Formula  Method  Remark  Standard deviation over sites of the Fermi level, counted upwards from the conduction band minimum, at which the ion takes two electrons and parts into a neutral O vacancy and a distant ion (charge +1) [eV]
F-for-O substitution in amorphous Ga-Zn oxide with 1 Ga to every 2 Zn  DD-PBE0  a learned potential made the glass; not checked against measurements  0.25